Compound	Case	Theory	Result
product complex of the gas-phase ligand exchange Ni(CH2CHCH2)Cp + SiH3N(CH3)2 → Ni(N(CH3)2)Cp + SiH3CH2CHCH2	2S+1 = 1	ωB97X-D3(BJ)	Ni-C distance (bond that the reaction breaks) 2.03 Å; Ni-C Mayer bond order (bond that the reaction breaks) 1.17; Si-N distance (bond that the reaction breaks) 2.42 Å; Si-N Mayer bond order (bond that the reaction breaks) 0.25; Ni-N distance (bond that the reaction forms) 1.89 Å; Ni-N Mayer bond order (bond that the reaction forms) 0.67
gaseous NiCp2	-	PBE0-D3(BJ)	Ni-C distance (centre to ligand) 2.182 Å; intrinsic atomic orbital charge on the central Ni 1.17 e; Bader charge on the central Ni 0.85 e